Calculated properties

With r2SCAN+rVV10, we obtain for rhombohedral Sc2Cr2Se3S3 in R3 a maximum eigenvalue of the hole effective-mass tensor of 1.65 m0, a splitting between the top two valence bands at the VBM of 0.13 eV, a smallest vertical gap to the next band up among states near the conduction band edge of 0.41 eV and a closest approach in energy of the top valence band to the next lower band around the VBM of 0.01 eV.
Calculations on cubic YMgTl2 in Fm-3m with PBEsol with the coupling to phonons yield a Sommerfeld coefficient of 7.92 mJ/(mol K²).
With r²SCAN, we obtain for monoclinic NaAu4InGa3 in C2 a crystal density of 9.53 g/cm³, an atomisation energy per atom of 3.12 eV per atom and a D(E_F) of 0.185 per eV per atom.
With r²SCAN, we obtain for Mg3Ga2N4 in P-3m1 a crystal density of 4.32 g/cm³, a signed distance to the hull of all other phases (positive above) of 131 meV per atom and an atomisation energy per atom of 4.00 eV per atom.
Calculations on HoPd2Pb in P63/mmc with r²SCAN yield a ΔH_f of -0.75 eV per atom.
Calculations on tetragonal Cu2ZnZrTe4 in P-42m with r²SCAN (remark: without LO-TO splitting) yield an ω_max(Γ) of 252 cm⁻¹.
With r2SCAN+rVV10, we obtain for K2TiBr6 in Fm-3m a ΔH_f of -1.66 eV per atom. Experiment gives K2TiBr6 (phase not stated) a formation enthalpy of -1493 kJ/mol.
With HSE, we obtain for hexagonal NaNbSe2 in P63/mmc a calculated min. direct gap of 1.60 eV, a crystal density of 5.64 g/cm³ and a signed distance to the hull of all other phases (positive above) of -32 meV per atom.